| compound | space group | case | functional | result |
|---|---|---|---|---|
| Si3As2 | P63/mmc | - | r2SCAN | density 2.10 g/cm³; energy above competing phases 29 meV/atom; cohesive energy 4.01 eV/atom |
| Ca2Sc2O5 | C2/m | - | r2SCAN | energy of formation -3.54 eV/atom |
| Zn2TiMoN4 | Pc | - | r2SCAN | density 5.57 g/cm³; energy above competing phases 206 meV/atom; cohesive energy 4.63 eV/atom |
| Be4MnO5 | Pmn21 | - | r²SCAN+U | density 3.65 g/cm³; energy above competing phases 78 meV/atom |
| LiTmTa5 | P63/mmc | - | r2SCAN | energy of formation 0.28 eV/atom |
| VCr2Cu | P4/nmm | - | r2SCAN | largest atomic moment 2.49 μB; magnetisation 0.00 T; size of the spin polarisation at Fermi level 0.00 % |
| CaYNiF7 | P21 | - | r²SCAN+U | largest atomic moment 1.75 μB; magnetisation 0.00 T; lead of parallel spins over the best other order -11 meV per magnetic atom |
| Zn2FeScO5 | Pmc21 | - | r²SCAN+U | net moment 0.00 μB/atom |
| YAg2ScO4 | R-3m | - | r2SCAN | density 5.97 g/cm³; energy above competing phases 174 meV/atom; cohesive energy 5.47 eV/atom |
| Y2Fe3Ru | R-3m | u: 5.0, double counting: fixed, bands: r2scan, kelvin: 600 | r²SCAN+DMFT at 600 K with U = 5 eV and a fixed double counting | magnetic ions' share of the states at the poorer edge of the gap by DMFT, taken as 0 if there is no gap or a wide band sets it 0.00 % |
| P2O2Te | P1 | - | r²SCAN+rVV10 | net moment 0.00 μB/atom |
| TaFe3 | I-42d | - | r²SCAN with spin-orbit coupling in second variation | orbital moment of the most magnetic atom in r2SCAN 0.057 μB |